First-principles data

| Compound | System | Theory | Remark | in-plane normal stress of the equally strained bulk along the 5.03 Å lattice vector (positive in tension) [GPa] | in-plane stress perpendicular to the 5.03 Å cell edge in the bulk crystal at the same strain (tensile positive) [GPa] | Unsigned in-plane shear stress of the strain-matched bulk in the direction of the 5.03 Å cell edge [GPa] | Surface stress σ_s parallel to the 5.03 Å side of the cell (+ tensile, − compressive) [N/m] | Surface stress ⊥ 5.03 Å cell edge (+ tensile, − compressive) [N/m] | Absolute off-diagonal component of the surface stress tensor, with one axis along the 5.03 Å cell edge [N/m] |
|---|---|---|---|---|---|---|---|---|---|
| a free-standing (001) film of 6 cation layers cut from monoclinic (P21/c) Hf0.5Zr0.5O2 | Hf and Zr in alternate planes, at -1.5% biaxial strain, bare | r2SCAN+rVV10 | not checked against measurements | -6.42 | -7.10 | 0.00 | 3.39 | 5.99 | 5.43 |